Simulation summary

[DFT (PBE)] BaPt (space group #221), (211)-oriented surface: surface energy = 0.48 J/m²
[DFT (PBE)] NaLiHf2Ge2 (space group P-4m2), (001) surface, another cut: surface energy = 0.56 J/m²
[DFT (r2SCAN)] CaYSi2 (space group #31), (120)-oriented surface: surface energy = 0.91 J/m²
[r2SCAN+rVV10] CaLa2Pt2 (space group #59), (001)-oriented surface: surface energy = 0.54 J/m²
[r2SCAN+rVV10] BaPtP (space group P213), (210) surface: surface energy = 0.91 J/m²
[DFT (PBE)] LaIr3 (space group #221), (221)-oriented surface: surface energy = 0.50 J/m²
[r2SCAN+rVV10] Cs2YbI2Cl2 (space group #139), (114)-oriented surface (remark: perhaps lowered by a distortion): surface energy = 0.42 J/m²
[DFT (r2SCAN)] ThOsSi3 (space group #107), (100)-oriented surface: surface energy = 1.60 J/m²
[r2SCAN+rVV10] alpha-thorium disilicide, (103)-oriented surface: surface energy = 1.11 J/m²
[DFT (r2SCAN)] HoIrGa (space group #62), (210)-oriented surface: surface energy = 1.31 J/m²
[DFT (PBE)] Nb3Se2S4 (space group P-6m2), (0001) surface: surface energy = 0.01 J/m²
[DFT (PBE)] CaAu (space group #141), (001)-oriented surface: surface energy = 0.55 J/m²
[r2SCAN+rVV10] Pt2TlSb (space group #187), (20-21)-oriented surface: surface energy = 1.22 J/m²
[r2SCAN+rVV10] Cs2PbB6O12 (space group #147), (0001)-oriented surface: surface energy = 0.09 J/m²
[DFT (r2SCAN)] LuAcAg2 (space group #225), (110)-oriented surface: surface energy = 0.82 J/m²
[DFT (r2SCAN)] SmNiGe (space group #129), (001)-oriented surface, no spin: surface energy = 0.64 J/m²